Cu₂GeS₃ [Imm2], -1.2% uniaxial strain along [001]; r²SCAN; density of states within about 0.2 eV of the Fermi energy: 0.068 states/eV per atom; strain energy: 0.482 meV/atom; σ_uniaxial (tensile > 0): -0.684 GPa
Mo₂TaNb₂ [I4/mmm]; HSE06; density of states within about 0.2 eV of the Fermi energy: 0.712 states/eV per atom
TaHf₅ [P6̄2m]; r²SCAN; density of states within about 0.2 eV of the Fermi energy: 1.079 states/eV per atom
gamma-AlTi, -2% uniaxial strain along [001]; PBEsol; density of states within about 0.2 eV of the Fermi energy: 0.900 states/eV per atom; average vF: 3.676 10⁵ m/s; strain energy: 2.003 meV/atom; σ_uniaxial (tensile > 0): -2.001 GPa
CuZn₂Pd₅ [I4/mmm], on the lattice of Pd5Au2Cu; vdW-DF-cx (remark: doubtful); density of states within about 0.2 eV of the Fermi energy: 0.735 states/eV per atom
HfTiMoNi [P4mm]; r²SCAN+SOC; density of states within about 0.2 eV of the Fermi energy: 0.839 states/eV per atom
InZn₂ [Cmcm]; PBEsol; density of states within about 0.2 eV of the Fermi energy: 0.322 states/eV per atom; ħω_p (directional average): 10.58 eV; (ρλ)_avg over directions: 6.823 10⁻¹⁶ Ω m²
Ni₂W [Immm]; r²SCAN+rVV10; density of states within about 0.2 eV of the Fermi energy: 0.562 states/eV per atom; average vF: 4.375 10⁵ m/s; ħω_p (directional average): 5.328 eV; (ρλ)_avg over directions: 9.137 10⁻¹⁶ Ω m²
HgNiYGe₂ [I4̄m2], +0.75% biaxial strain in the (001) plane; r²SCAN; density of states within about 0.2 eV of the Fermi energy: 0.250 states/eV per atom; strain energy: 0.973 meV/atom; mean biaxial stress (tension positive): 0.973 GPa
SrAu2AlSn [Imm2]; PBEsol; density of states within about 0.2 eV of the Fermi energy: 0.482 states/eV per atom; G_Hill: 21.10 GPa; polycrystalline Young's modulus (Hill): 57.53 GPa; ν (Hill average): 0.363; longitudinal sound velocity vl (polycrystalline): 3.268 km/s; S-wave velocity of the polycrystalline material: 1.515 km/s
AlMg₃Ba₂ [R3̄m]; r²SCAN+SOC; density of states within about 0.2 eV of the Fermi energy: 0.803 states/eV per atom
NbHf₃C₄ [Pmmm]; HSE06; density of states within about 0.2 eV of the Fermi energy: 0.151 states/eV per atom
Zr2Cr3Ir [R-3m], on the lattice of Zr2V3Ir; r²SCAN+rVV10; density of states within about 0.2 eV of the Fermi energy: 1.168 states/eV per atom
Zn₂Ni₂NbTi [P3̄m1], +2% uniaxial strain along [1-100]; rMS-RPBEl; density of states within about 0.2 eV of the Fermi energy: 0.436 states/eV per atom
Sc4CN [P2/m]; optB86b-vdW; density of states within about 0.2 eV of the Fermi energy: 0.895 states/eV per atom
Mn₂La₂O₃S₂ [I4/mmm]; rev-vdW-DF2+SOC (remark: not the ground state); density of states within about 0.2 eV of the Fermi energy: 0.319 states/eV per atom; largest local magnetic moment (spin contribution): 4.106 μ_B; highest atom-resolved orbital moment mL in absolute value: 0.004 μ_B
CaYS2 [R-3m]; PBEsol; density of states within about 0.2 eV of the Fermi energy: 0.328 states/eV per atom; average vF: 6.773 10⁵ m/s; G_Hill: 51.81 GPa; polycrystalline Young's modulus (Hill): 128.0 GPa; c11: 146.9 GPa; c12: 39.25 GPa
In₂BNAs₂ [Cm]; r²SCAN+SOC; density of states within about 0.2 eV of the Fermi energy: 0.056 states/eV per atom
AlIn₄N₂As₃ [R3m]; r²SCAN+SOC; density of states within about 0.2 eV of the Fermi energy: 0.091 states/eV per atom
ScCs₂O₆Cl [Fm3̄m]; optB88-vdW; density of states within about 0.2 eV of the Fermi energy: 1.407 states/eV per atom
MoNb₂TaP₄ [Pmm2]; PBEsol; density of states within about 0.2 eV of the Fermi energy: 0.334 states/eV per atom; G_Hill: 131.4 GPa; polycrystalline Young's modulus (Hill): 326.8 GPa; ν (Hill average): 0.243; longitudinal sound velocity vl (polycrystalline): 6.950 km/s; S-wave velocity of the polycrystalline material: 4.048 km/s
In₂Cu₃Sc₂ [R3̄m]; PBEsol; density of states within about 0.2 eV of the Fermi energy: 0.627 states/eV per atom; G_Hill: 24.81 GPa; polycrystalline Young's modulus (Hill): 67.82 GPa; c11: 128.5 GPa; c12: 67.58 GPa; c13: 65.33 GPa
GaHg₃Sr [I4mm]; r²SCAN+SOC; density of states within about 0.2 eV of the Fermi energy: 0.409 states/eV per atom
AlCuIrZr [F4̄3m]; mBEEF; density of states within about 0.2 eV of the Fermi energy: 0.648 states/eV per atom; average vF: 3.783 10⁵ m/s
PbTi₂Zr₂Sb [I4mm]; vdW-DF3-opt1; density of states within about 0.2 eV of the Fermi energy: 0.857 states/eV per atom
Al₃RhRu₃Ti [Amm2]; HSE06; density of states within about 0.2 eV of the Fermi energy: 0.314 states/eV per atom
Pt₄ZrMg₃ [Im3̄m]; LDA; density of states within about 0.2 eV of the Fermi energy: 0.555 states/eV per atom
AlFeGe [P4/nmm], +2.25% shear strain between [110] and [001]; LAK; density of states within about 0.2 eV of the Fermi energy: 0.486 states/eV per atom
Eu2Cu2In [Immm]; HSE12s; density of states within about 0.2 eV of the Fermi energy: 0.450 states/eV per atom; DOS spin polarization near EF: -11.44 %; largest local magnetic moment (spin contribution): 7.042 μ_B
LuLaC2 [R-3m]; WC; density of states within about 0.2 eV of the Fermi energy: 1.257 states/eV per atom
Zr2Nb2CN [P3m1]; BEEF-vdW; density of states within about 0.2 eV of the Fermi energy: 0.692 states/eV per atom
VPt2 [Cmcm]; r²SCAN+SOC; density of states within about 0.2 eV of the Fermi energy: 0.911 states/eV per atom